First-principles data

PET-OMat-S (machine-learned potential) gives CrPt4Ni3 [No. 139] a minimum optical phonon frequency ω_min at the Γ point (imaginary modes negative) of 77.61 cm^-1.
PBEsol gives V2PdAu [No. 123] a minimum optical phonon frequency ω_min at the Γ point (imaginary modes negative) of 59.98 cm^-1.
PBEsol predicts that ZnSnP14 [No. 62] has a minimum optical phonon frequency ω_min at the Γ point (imaginary modes negative) of 31.07 cm^-1.
PET-OMat-S (machine-learned potential) gives La2Ni3MnGe4 [P-4m2] a minimum optical phonon frequency ω_min at the Γ point (imaginary modes negative) of 74.22 cm^-1.
PBEsol gives ReCo3 [No. 194] a minimum optical phonon frequency ω_min at the Γ point (imaginary modes negative) of 121.1 cm^-1.
PBEsol predicts that MgLa3O [No. 221] has a minimum optical phonon frequency ω_min at the Γ point (imaginary modes negative) of 76.06 cm^-1.
HSEsol gives Ba2SrTlO [P4/mmm] a minimum optical phonon frequency ω_min at the Γ point (imaginary modes negative) of 49.89 cm^-1.
PET-OMAD-S (machine-learned potential) gives BaRh2S6 [P-31m] a minimum optical phonon frequency ω_min at the Γ point (imaginary modes negative) of -51.24 cm^-1.
SevenNet-l3i5 (machine-learned potential) gives Sc2LiGa2 [P4/mbm] (remark: doubtful: it relaxed to a cell whose proportions differ from the given one's by over 8%) a minimum optical phonon frequency ω_min at the Γ point (imaginary modes negative) of 69.64 cm^-1.
MACE-MPA-0 (machine-learned potential) predicts that Fe2PtNi9 [No. 123] has a minimum optical phonon frequency ω_min at the Γ point (imaginary modes negative) of 91.33 cm^-1.
HSE06 gives W2Ta2C3 [No. 12] a minimum optical phonon frequency ω_min at the Γ point (imaginary modes negative) of 115.2 cm^-1.
MACE-MPA-0 (machine-learned potential) predicts that BaSr2MgTe4 [No. 10] has a minimum optical phonon frequency ω_min at the Γ point (imaginary modes negative) of 34.54 cm^-1.
MACE-MPA-0 (machine-learned potential) predicts that Au4Cu4Ge [No. 139] has a minimum optical phonon frequency ω_min at the Γ point (imaginary modes negative) of 20.97 cm^-1.
r2SCAN+rVV10 predicts that CSe2 [Pa-3] (at 6 GPa) has a minimum optical phonon frequency ω_min at the Γ point (imaginary modes negative) of 45.30 cm^-1.
SevenNet-0 (machine-learned potential) predicts that Rb2MgZn2S4 [No. 12] has a minimum optical phonon frequency ω_min at the Γ point (imaginary modes negative) of 38.52 cm^-1.
PET-MAD-S 1.6 (machine-learned potential) predicts that BaZnIn6 [No. 123] has a minimum optical phonon frequency ω_min at the Γ point (imaginary modes negative) of 25.77 cm^-1.
CHGNet 0.3.0 (machine-learned potential) gives Ba2La2ZnW2O12 [R-3] a minimum optical phonon frequency ω_min at the Γ point (imaginary modes negative) of 60.14 cm^-1.
r2SCAN gives Ba3SrFe2Se9 [No. 156] (remark: not the ground state) a minimum optical phonon frequency ω_min at the Γ point (imaginary modes negative) of 20.12 cm^-1.
MACE-MPA-0+D3(BJ) (machine-learned potential) gives B2S3 [No. 152] a minimum optical phonon frequency ω_min at the Γ point (imaginary modes negative) of 51.20 cm^-1.
PBEsol gives LaCdGa2Al4 [No. 123] a minimum optical phonon frequency ω_min at the Γ point (imaginary modes negative) of 43.20 cm^-1.
PBEsol gives ordered TiSi0.5Ge0.5O4 [No. 119] a minimum optical phonon frequency ω_min at the Γ point (imaginary modes negative) of 120.5 cm^-1, an average high-frequency dielectric constant of 5.956, a strong optical absorption onset E_onset at 10 μm⁻¹ of 3.142 eV, a reflectance at 589 nm of 20.82 %, a real refractive index (589 nm) of 2.679 and an imaginary part of the refractive index at 589 nm of 0.000.
PET-OMAD-S (machine-learned potential) gives ordered Hg0.5Zn0.5Se0.5Te0.5 [No. 31] a minimum optical phonon frequency ω_min at the Γ point (imaginary modes negative) of 15.35 cm^-1.
PBEsol predicts that NaCaPbNbO6 [No. 216] has a minimum optical phonon frequency ω_min at the Γ point (imaginary modes negative) of -208.8 cm^-1.
PET-OMat-S+D3(BJ) (machine-learned potential) predicts that La2PbI2 [R-3m] has a minimum optical phonon frequency ω_min at the Γ point (imaginary modes negative) of 52.60 cm^-1.